Computed values

Within r²SCAN+rVV10 with HSE06 band edges, TiSi₂ (001) (Cmcm) deposited on β-ThCl₄ (101) (remark: this method failed a lab check: a barrier's change between two metals on one substrate) is found to have an electron barrier height of 1.05 eV and a hole barrier height of 4.02 eV.
Within r²SCAN+rVV10, cubic ZrRu (110)/cubic Gd₂O₃ (110) (remark: this method failed a lab check: work of separation) is found to have a work of separation per unit area of 1.77 J m-2.
Within r²SCAN+rVV10 with HSE06 band edges, hexagonal MoN (11-20) deposited on α-BiNbO₄ (010) (remark: this method failed a lab check: a barrier's change between two metals on one substrate) is found to have an electron barrier height of 1.10 eV and a hole barrier height of 3.04 eV.
Within r²SCAN+rVV10 with HSE06 band edges, Pnma BaCO3(100) on Fm-3m Na2O(111) is found to have a valence band offset Ev(BaCO₃) − Ev(Na₂O) of -2.58 eV and a conduction band offset Ec(BaCO₃) − Ec(Na₂O) of 0.0920 eV.